## Tl<sub>2</sub>ZnI<sub>3</sub>Cl (P2<sub>1</sub>)
AM05 results
remark: doubtful: the cell and its end members may not have kept one structure
energy relative to the composition-weighted average of Tl<sub>2</sub>ZnI<sub>4</sub> and Tl<sub>2</sub>ZnCl<sub>4</sub> in their P21 forms: 7.433 meV atom⁻¹